We ran WC on Cd4Se3S in Amm2 (remark: doubtful: it includes the strain energy of another functional's geometry) and found that its formation energy referenced to the P42/mnm phases of CdS and CdSe is 4.322 meV atom⁻¹.